| crystal | symmetry | case | theory | remark | result |
|---|---|---|---|---|---|
| the reaction AlH2(Cp)* → AlH(Cp)* + H* on Al/Ni-terminated NiAl(110) | - | - | harmonic transition-state theory on optB88-vdW//rev-vdW-DF2 | the same calculation in rev-vdW-DF2 missed its lab check on barriers; no saddle, as the path falls straight to the products | log10 kf(200 °C) in s⁻¹ 11.5; log10 kf(300 °C) in s⁻¹ 11.6; log10 kf(400 °C) in s⁻¹ 11.6; log10 of the reverse rate constant in s⁻¹ at 300 °C, per site at unit coverages 10.8; log10 of the reaction probability per gas-surface collision at 300 °C 0.0 |
| InGaZnO4 in the amorphous state | - | O atom (neighbours Ga at 1.84 Å (which has 4 O), Ga at 1.88 Å (4 O), In at 2.29 Å (6 O), Zn at 2.39 Å (5 O); 3.27 Å from the defect) at interstitial H (charge -1; as H on metal; nearest metals Ga at 1.5 Å, Zn at 2.3 Å, Ga at 2.5 Å, Ga at 2.9 Å and Zn at 3.0 Å) | LAK ΔSCF on r2SCAN geometries | not checked against measurements; a learned potential made the glass; the structure isn't a minimum in HSE06; usually not the lowest form at this charge; without the cell's charged background, about 0.2 eV higher per unit of positive charge | ΔBE(O 1s) relative to the O mean in the defect-free film 0.25 eV |
| wurtzite-type Al0.75Sc0.25N substituted with zinc on 6.25% of the cation sites and compensating nitrogen vacancies on 2.08% of the nitrogen sites | - | stress-free, one quasi-random Al33Sc12Zn3N47 cell | hybrid DFT (HSE06) | the same calculation in r2SCAN+rVV10 missed its lab check | εxx^∞ (x ⊥ c) 4.67; ion-clamped dielectric constant parallel to c 4.88 |
| Si at the Σ9 (221)[1-10] symmetric tilt grain boundary in fcc Cu | - | substituting for Cu, 2.61 solute atoms per nm² | DFT (r2SCAN) | - | nearest-neighbor Si-Cu distance (shortest) 2.33 Å; Bader-analysis charge state of the silicon solute (negative = electrons gained) 0.13 e; segregation-induced normal expansion of the grain boundary, relative to the undecorated boundary -0.03 Å |
| monoclinic hafnium(IV) oxide | - | Zr atom occupying a Hf lattice site next to an O monovacancy (ZrHf–VO), charge +2, on the O site with 3 Hf at 2.04 to 2.14 Å | DFT (r2SCAN) | such values missed their lab check | initial-state O 1s core-level binding energy shift relative to the pristine crystal for an atom 2.0 Å from the defect center 0.75 eV; initial-state O 1s core-level binding energy shift relative to the pristine crystal for an atom 2.1 Å from the defect center 0.57 eV; initial-state O 1s core-level binding energy shift relative to the pristine crystal for an atom 2.3 Å from the defect center 0.51 eV; initial-state O 1s core-level binding energy shift relative to the pristine crystal for an atom 2.4 Å from the defect center 0.42 eV; initial-state O 1s core-level binding energy shift relative to the pristine crystal for an atom 2.9 Å from the defect center 0.65 eV; initial-state O 1s core-level binding energy shift relative to the pristine crystal for an atom 3.0 Å from the defect center 0.74 eV |
| Co(PF3)2* dissociation into Co(PF3)* and PF3* on the Co/Si-terminated CoSi(100) surface | - | - | harmonic transition-state theory on RPBE//rev-vdW-DF2 | no saddle, as the path falls straight to the products | log10 of the reverse rate constant in s⁻¹ at 300 °C, per site at unit coverages 11.5 |
| free-standing wurtzite (P6_3mc) AlN(11-20) slab with 12 cation layers | - | bare | r2SCAN+rVV10 | the same calculation in HSE06 missed its lab check; the k-mesh can miss a band edge | ionisation potential from the bulk valence band maximum averaged over the two faces 6.23 eV |
| orthorhombic Mo2C (molybdenum hemicarbide) | Pbcn, No. 60 | r2SCAN structure, axes a < c < b | LAK | - | areal ballistic conductance for transport normal to the (111) plane 0.723 ×10¹⁵ S/m² |
| outward hopping of O at the Si termination of TaSi2(10-12) | - | the most weakly bound atom of an adsorbed layer of 4.9 O atoms/nm² (5 per cell), with the others left on the surface, from its most stable site up to 2.15 Å deep to that on the surface | BEEF-vdW + harmonic transition-state theory on rescaled rev-vdW-DF2 geometries and vibrations | not checked against measurements; the saddle leads to a state with a displaced host atom | log₁₀(k/s⁻¹) at 200 °C 7.4; log₁₀(k/s⁻¹) at 300 °C 8.4; log₁₀(k/s⁻¹) at 400 °C 9.1 |
| surface decomposition of CH2CCH* to CHCCH* + H* on the Al termination of RuAl(100) | - | - | harmonic transition-state theory on r2SCAN+rVV10//rev-vdW-DF2 | the same calculation in rev-vdW-DF2 missed its lab check on barriers | log10 kf(200 °C) in s⁻¹ -1.1; log10 kf(300 °C) in s⁻¹ 1.4; log10 kf(400 °C) in s⁻¹ 3.2; log10 of the reverse rate constant in s⁻¹ at 300 °C, per site at unit coverages 6.8 |
| amorphous In-Zn-O with In:Zn = 1:1 | - | Zn atom (bonded to 4 O; 2.46 Å from the defect) at interstitial H (charge +1; as a hydroxyl; nearest metals Zn at 2.5 Å, In at 2.6 Å, In at 2.6 Å, Zn at 2.6 Å and Zn at 2.9 Å) | LAK on r2SCAN geometries | such values missed their lab check; a learned potential made the glass; includes a lasting rearrangement of the glass | QCC C_Q for Zn-67 -22.0 MHz |
| adsorbate-free Ir(111) | - | reaction N2H4 → NHNH2* + H* (dissociative adsorption), 1.02 nm² cell | transition-state theory on RPBE//r2SCAN+rVV10 | r2SCAN+rVV10 missed its lab check on barriers | lg(k/s⁻¹), adsorbed state → TS, at 100 °C 5.1; lg(k/s⁻¹), adsorbed state → TS, at 200 °C 6.7; lg(k/s⁻¹), adsorbed state → TS, at 300 °C 7.7; lg(k/s⁻¹), adsorbed state → TS, at 400 °C 8.5 |